DFT results

Calculations on Rb₂NaCoC₆N₆ [P2₁/c, #14] with r2SCAN yield an EFG tensor eigenvalue Vzz for Rb of -1.91 ×10²¹ V/m², an electric field gradient asymmetry η at the rubidium nucleus of 0.64, a Rb quadrupolar coupling constant CQ (absolute value) of 6.17 MHz, a highest Rb NQR frequency of 3.29 MHz, an EFG tensor eigenvalue Vzz for Na of -0.177 ×10²¹ V/m² and an electric field gradient asymmetry η at the sodium nucleus of 0.81.

Calculations on PaHCl₂ [P6₃/mmc, #194] with r2SCAN+rVV10 yield an EFG tensor eigenvalue Vzz for H of -0.51 ×10²¹ V/m², an electric field gradient asymmetry η at the hydrogen nucleus of 0.00, a H quadrupolar coupling constant CQ (absolute value) of 0.035 MHz, a highest H NQR frequency of 0.027 MHz, an EFG tensor eigenvalue Vzz for Cl of -0.60 ×10²¹ V/m² and an electric field gradient asymmetry η at the chlorine nucleus of 0.00.

Calculations on Pt₃Sb [Cmmm, #65] with r2SCAN yield an EFG tensor eigenvalue Vzz for Sb of -4.65 ×10²¹ V/m², an electric field gradient asymmetry η at the antimony nucleus of 0.19, a Sb quadrupolar coupling constant CQ (absolute value) of 61.1 MHz and a highest Sb NQR frequency of 18.2 MHz.

With r2SCAN, we obtain for Ru₅Nb₂HfB₂ [Cmmm, #65] an EFG tensor eigenvalue Vzz for Hf of -4.86 ×10²¹ V/m², an electric field gradient asymmetry η at the hafnium nucleus of 0.05, a Hf quadrupolar coupling constant CQ (absolute value) of 396 MHz and a highest Hf NQR frequency of 84.8 MHz.

With r2SCAN, we obtain for BaGaB4O8(OH)·H2O [P-1] an EFG tensor eigenvalue Vzz for Ba of 6.24 ×10²¹ V/m², an electric field gradient asymmetry η at the barium nucleus of 0.51, a Ba quadrupolar coupling constant CQ (absolute value) of 35.6 MHz, a highest Ba NQR frequency of 18.6 MHz, an EFG tensor eigenvalue Vzz for Ga of -2.21 ×10²¹ V/m² and an electric field gradient asymmetry η at the gallium nucleus of 0.40.

With r2SCAN+U, we obtain for WNb₉O₂₅ [C2, #5] an EFG tensor eigenvalue Vzz for W of 19.5 ×10²¹ V/m² and an electric field gradient asymmetry η at the tungsten nucleus of 0.00.

With r2SCAN, we obtain for Ce₃Li₄Ge₄ [Immm, #71] an EFG tensor eigenvalue Vzz for Li of 0.05 ×10²¹ V/m², an electric field gradient asymmetry η at the lithium nucleus of 0.79, a Li quadrupolar coupling constant CQ (absolute value) of 0.044 MHz and a highest Li NQR frequency of 0.024 MHz.

With r2SCAN+U+rVV10, we obtain for NiTlCsI₄ [P2₁/m, #11] an EFG tensor eigenvalue Vzz for Cs of 3.02 ×10²¹ V/m², an electric field gradient asymmetry η at the cesium nucleus of 0.51, a Cs quadrupolar coupling constant CQ (absolute value) of 0.250 MHz, a highest Cs NQR frequency of 0.052 MHz, an EFG tensor eigenvalue Vzz for Tl of -5.92 ×10²¹ V/m² and an electric field gradient asymmetry η at the thallium nucleus of 0.80.

With r2SCAN, we obtain for SnHgCu₂TeS₃ [Cm, #8] an EFG tensor eigenvalue Vzz for Te of 38.1 ×10²¹ V/m² and an electric field gradient asymmetry η at the tellurium nucleus of 0.94.

Calculations on VAgCsBr₆ [C2, #5] with r2SCAN+U+rVV10 yield an EFG tensor eigenvalue Vzz for V of -8.29 ×10²¹ V/m², an electric field gradient asymmetry η at the vanadium nucleus of 0.23, a V quadrupolar coupling constant CQ (absolute value) of 10.4 MHz and a highest V NQR frequency of 2.22 MHz.

Calculations on CaAu4Ga2Sn [R-3m] with r2SCAN yield an EFG tensor eigenvalue Vzz for Ca of 0.22 ×10²¹ V/m², an electric field gradient asymmetry η at the calcium nucleus of 0.00, a Ca quadrupolar coupling constant CQ (absolute value) of 0.214 MHz, a highest Ca NQR frequency of 0.046 MHz, an EFG tensor eigenvalue Vzz for Ga of 11.1 ×10²¹ V/m² and an electric field gradient asymmetry η at the gallium nucleus of 0.00.

Calculations on MnCO₇S [P2₁/m, #11] with r2SCAN+U+rVV10 yield an EFG tensor eigenvalue Vzz for S of 1.10 ×10²¹ V/m², an electric field gradient asymmetry η at the sulfur nucleus of 0.49, a S quadrupolar coupling constant CQ (absolute value) of 1.84 MHz and a highest S NQR frequency of 0.955 MHz.

With r2SCAN, we obtain for Ti4AlGeC2 [P-6m2] an EFG tensor eigenvalue Vzz for Al of -4.46 ×10²¹ V/m², an electric field gradient asymmetry η at the aluminum nucleus of 0.00, an Al quadrupolar coupling constant CQ (absolute value) of 15.8 MHz, a highest Al NQR frequency of 4.74 MHz, an EFG tensor eigenvalue Vzz for Ge of -22.1 ×10²¹ V/m² and an electric field gradient asymmetry η at the germanium nucleus of 0.00.

With r2SCAN, we obtain for Al₆Ru₅Mg [Immm, #71] an EFG tensor eigenvalue Vzz for Mg of 1.30 ×10²¹ V/m², an electric field gradient asymmetry η at the magnesium nucleus of 0.82, a Mg quadrupolar coupling constant CQ (absolute value) of 6.24 MHz and a highest Mg NQR frequency of 1.70 MHz.

With r2SCAN+U, we obtain for RaMoF5 [P212121] an EFG tensor eigenvalue Vzz for Ra of 5.42 ×10²¹ V/m², an electric field gradient asymmetry η at the radium nucleus of 0.80, an EFG tensor eigenvalue Vzz for Mo of -3.48 ×10²¹ V/m², an electric field gradient asymmetry η at the molybdenum nucleus of 0.22, a Mo quadrupolar coupling constant CQ (absolute value) of 1.85 MHz and a highest Mo NQR frequency of 0.551 MHz.

Calculations on Zr₅O₂ [C2/c, #15] with r2SCAN yield an EFG tensor eigenvalue Vzz for O of 0.78 ×10²¹ V/m², an electric field gradient asymmetry η at the oxygen nucleus of 0.94, an O quadrupolar coupling constant CQ (absolute value) of 0.484 MHz and a highest O NQR frequency of 0.129 MHz.

With r2SCAN, we obtain for Cs3KRu2O8 [P-3m1] an EFG tensor eigenvalue Vzz for K of -1.30 ×10²¹ V/m², an electric field gradient asymmetry η at the potassium nucleus of 0.01, a K quadrupolar coupling constant CQ (absolute value) of 1.89 MHz, a highest K NQR frequency of 0.946 MHz, an EFG tensor eigenvalue Vzz for Ru of 1.22 ×10²¹ V/m² and an electric field gradient asymmetry η at the ruthenium nucleus of 0.02.

With r2SCAN+rVV10, we obtain for Ta₆BaCsCl₁₈ [P3̄1c, #163] an EFG tensor eigenvalue Vzz for Cs of 3.55 ×10²¹ V/m², an electric field gradient asymmetry η at the cesium nucleus of 0.00, a Cs quadrupolar coupling constant CQ (absolute value) of 0.295 MHz, a highest Cs NQR frequency of 0.063 MHz, an EFG tensor eigenvalue Vzz for Ba of 1.22 ×10²¹ V/m² and an electric field gradient asymmetry η at the barium nucleus of 0.00.

Calculations on FeLi₈O₆ [P1̄, #2] with r2SCAN+U yield an EFG tensor eigenvalue Vzz for Fe of 1.50 ×10²¹ V/m² and an electric field gradient asymmetry η at the iron nucleus of 0.24.

Calculations on SrLaFeTiO6 [F-43m] with r2SCAN+U yield an EFG tensor eigenvalue Vzz for Sr of 0.00 ×10²¹ V/m², an EFG tensor eigenvalue Vzz for La of 0.00 ×10²¹ V/m², an EFG tensor eigenvalue Vzz for Fe of 0.00 ×10²¹ V/m², an EFG tensor eigenvalue Vzz for Ti of -0.042 ×10²¹ V/m², an electric field gradient asymmetry η at the titanium nucleus of 0.00 and a Ti quadrupolar coupling constant CQ (absolute value) of 0.248 MHz.

Calculations on TlRbSe [P2₁/m, #11] with r2SCAN+rVV10 yield an EFG tensor eigenvalue Vzz for Rb of 2.56 ×10²¹ V/m², an electric field gradient asymmetry η at the rubidium nucleus of 0.87, a Rb quadrupolar coupling constant CQ (absolute value) of 8.26 MHz, a highest Rb NQR frequency of 4.62 MHz, an EFG tensor eigenvalue Vzz for Tl of -10.6 ×10²¹ V/m² and an electric field gradient asymmetry η at the thallium nucleus of 0.21.

Calculations on NaCa2SbO [P4/mmm] with r2SCAN yield an EFG tensor eigenvalue Vzz for O of 0.03 ×10²¹ V/m², an electric field gradient asymmetry η at the oxygen nucleus of 0.00, an O quadrupolar coupling constant CQ (absolute value) of 0.019 MHz and a highest O NQR frequency of 0.006 MHz.

With r2SCAN+U+rVV10, we obtain for MnP₅O₁₅ [P2₁/m, #11] an EFG tensor eigenvalue Vzz for Mn of -4.80 ×10²¹ V/m², an electric field gradient asymmetry η at the manganese nucleus of 0.11, a Mn quadrupolar coupling constant CQ (absolute value) of 38.3 MHz and a highest Mn NQR frequency of 11.5 MHz.

With r2SCAN+rVV10, we obtain for K2AgCdBr5 [Cmc21] an EFG tensor eigenvalue Vzz for Ag of 4.32 ×10²¹ V/m², an electric field gradient asymmetry η at the silver nucleus of 0.65, an EFG tensor eigenvalue Vzz for Cd of -2.13 ×10²¹ V/m² and an electric field gradient asymmetry η at the cadmium nucleus of 0.87.